amorphous HfO2 with 6.7 OH per nm², reaction O-H* + Hf(NMe2)4 → O-Hf(NMe2)3* + HNMe2 (Hf(NMe2)4 = tetrakis(dimethylamido)hafnium) at a full inhibitor layer of p-toluidine (bound by toluidine + OH* → C7H8N* + H2O; 4.2 per nm²), less one molecule per cell,, 1.19 nm² cell; rev-vdW-DF2//r2SCAN+rVV10 (remark: not checked against measurements; from a constrained structure, not a true saddle; one patch of a glass that a learned potential made); transition-state energy (relative to the separated reactants): 2.27 eV; activation barrier (from the adsorbed state): 3.01 eV; shift of the transition-state energy by the inhibitor (inhibited less uninhibited surface, each at its best site): 3.94 eV